Task: estimate the DFT-r2SCAN result for Al12Ce3Ru4 (P6_3/mmc).
Answer: mean Bader charge on cerium atoms 1.20 e, mean Bader charge on ruthenium atoms -4.21 e and mean Bader charge on aluminum atoms 1.10 e